r2SCAN on HSE06 geometries run on wurtzite AlN [P63mc], Li on Al's site next to S on N's site, charge +1, spin 1, about Cs symmetry, nucleus: N with 4 Al at 1.88 to 1.90 Å, 2.91 Å from the atom with the most spin, mean of 2 alike finished: ¹⁴N quadrupole coupling constant e²qQ/h = 0.16 MHz, net unpaired spin inside the atomic Voronoi polyhedron = 0.048 electrons
r2SCAN on HSE06 geometries run on β-Si3N4 [P63/m], Hf on Si's site next to Mg on Si's site, charge -1, spin 1/2, about Cs symmetry, nucleus: N with 3 Si at 1.72 to 1.74 Å, 2.73 Å from the atom with the most spin, mean of 2 alike finished: ¹⁴N quadrupole coupling constant e²qQ/h = -2.21 MHz, net unpaired spin inside the atomic Voronoi polyhedron = 0.020 electrons
r2SCAN on HSE06 geometries run on wurtzite GaN [P63mc], Sc on Ga's site next to interstitial N, charge +1, spin 1, about Cs symmetry, nucleus: N with 4 Ga at 1.90 to 1.96 Å, 2.82 Å from the atom with the most spin, mean of 2 alike (remark: the sign means little, as η is near 1) finished: ¹⁴N quadrupole coupling constant e²qQ/h = -0.57 MHz
r2SCAN on HSE06 geometries run on zinc blende BN, carbon-magnesium pair (CB–MgB), charge +1, spin 1/2, about Cs symmetry, nucleus: N with 4 B at 1.56 to 1.57 Å, 2.33 Å from the atom with the most spin, mean of 2 alike finished: ¹⁴N quadrupole coupling constant e²qQ/h = 0.43 MHz, net unpaired spin inside the atomic Voronoi polyhedron = 0.060 electrons